Simulation summary

Al2B2P3N in Pm / PBE+D3(BJ) (remark: doubtful: it includes the strain energy of another functional's geometry) / formation energy referenced to the Pmc21 phases of AlBN<sub>2</sub> and AlBP<sub>2</sub>: 139.3 meV atom⁻¹
AlBPN in Pmc21 / PET-OMat-S (machine-learned potential) / formation energy referenced to the Pmc21 phases of AlBN<sub>2</sub> and AlBP<sub>2</sub>: 96.99 meV atom⁻¹